{"compound": "4H-carborundum", "system": "N-S pair (N(C)–S(C)), 4H polytype, charge +1, on the C site with 4 Si at 1.88 to 1.90 Å and the C site with 4 Si at 1.89 Å, atom: Si with 2 C at 1.85 to 1.86 Å, 1 N at 1.87 Å, 3 Si at 2.40 to 2.58 Å and 1 S at 2.48 Å, 1.9 Å from the defect", "method": "r²SCAN ΔSCF", "remark": "such values missed their lab check; the frozen core may make Si's shifts 10 to 20% too large", "Si 2p BE shift referenced to the same crystallographic site in the pristine host [eV]": 0.04, "ΔE_B(Si 2p) relative to the perfect-crystal Si site average [eV]": 0.02, "initial-state Si 2p binding-energy shift with respect to the corresponding site in the pristine crystal [eV]": 0.34, "final-state relaxation contribution to the Si 2p BE shift from the perfect-lattice value at the same site [eV]": -0.30}
{"compound": "vanadium disilicide", "space_group": "P6_222", "system": "N(i) diffusion, at the highest saddle for diffusion within the (001) plane, N next to 3 Si and 2 V", "method": "r²SCAN", "nearest N–Si separation [Å]": 1.75, "nearest N–V separation [Å]": 1.87, "distance between the N atom and the closest Si site of the perfect lattice [Å]": 1.49, "nitrogen hopping distance [Å]": 1.51}